Simulation summary

crystal	symmetry	theory	volume [Å³ per atom]
RbSrBr3	R-3	r2SCAN+rVV10	41
antiperovskite Ti3InC	-	DFT (r2SCAN)	15
monoclinic Rb2AgCl7	C2/m, no. 12	r2SCAN+rVV10	29
C24H8O6	P21/c	r2SCAN+rVV10	10